Computed values

Calculations on Hf7Ge8 [#4] with PBEsol yield a density of 10.88 g/cm³, an energy above competing phases of 94 meV/atom and a states at Fermi level of 0.42 per eV per atom.